First-principles data

GaInSSe (space group Cm) / r2SCAN+D4 / hole conductivity effective mass (directional harmonic mean): 0.335 mₑ
andalusite-type Al2GeO5 / r2SCAN meta-GGA / volume: 11 Å³/atom
O3-type NaS2Ti / DFT (PBEsol) / average DOS within approximately ±0.2 eV of the Fermi level: 0.617 states/eV per atom / average band velocity magnitude at EF: 3.153 10⁵ m/s
Sb4Se3Te3 (space group Immm), (100) surface, 8.5 Å film / HSEsol (remark: doubtful: it includes the strain energy of another functional's geometry) / specific surface energy: 0.3 J/m²
Ge4Se2Sn3Te5 (space group Cm) / mBEEF / theoretical occupied-unoccupied gap: 0.195 eV
S4SnTi (space group P-3m1), Al at the Ti position (Al_Ti), x_Al = 25% / r2SCAN+D3(BJ) / lattice parameter a: 3.556 Å / unit cell dimension c: 22.97 Å / average nearest-neighbor distance at the 6-coordinate dopant site: 2.400 Å / change in average atomic volume: -0.829 %
Au3Pt12V (space group P4/mmm), neutral vacancy on the Pt sublattice (v_Pt) (site 1 of 5), 32 atoms/cell / r2SCAN meta-GGA / average outward displacement of the defect's nearest neighbors: -0.074 Å / maximum host-atom displacement: 0.115 Å
Hf4InRh (space group P4/mmm) / r2SCAN meta-GGA / formation energy: -0.5 eV atom⁻¹
CaIrO3-type F3NaZn, neutral vacancy on the Na sublattice (V_Na), supercell size: 30 atoms, reference: pure elements / DFT (PBEsol) (remark: doubtful) / energy of formation: 5.4 eV
Ni2SbSn (100) (space group Pbcm), film thickness 7.9 Å / r2SCAN+rVV10 / work function Φ: 4.7 eV
GeGa2O4 (space group Ama2), Cd substituting for Ga, 1 in 12 / DD-r2SCANH / theoretical occupied-unoccupied gap: 3.368 eV / total magnetic moment per cell: 1 μ_B / largest atomic spin magnetic moment: 0.192 μ_B
Ba2GeNi (space group R3m) / r2SCAN meta-GGA / volume: 36 Å³/atom
MoO4P (space group Cmcm), neutral Mo self-interstitial (Mo_i), supercell size: 48 atoms, reference: pure elements / SCAN (remark: not the ground state; doubtful: it includes the strain energy of another functional's geometry) / energy of formation: 5.3 eV
Ga2SrZn (110) (space group Cmcm), film thickness 8.5 Å / PET-OMAD-S (machine-learned potential) / specific surface energy: 0.7 J/m²
Ru2Si, slab cut parallel to the (010) plane, thickness ≈ 8 Å, W substituted for the outermost Ru / DFT (PBEsol) / average DOS within approximately ±0.2 eV of the Fermi level: 0.805 states/eV per atom
AuCu6Sn5 (space group P-6m2) / DFT-LDA / average DOS within approximately ±0.4 eV of the Fermi level: 0.370 states/eV per atom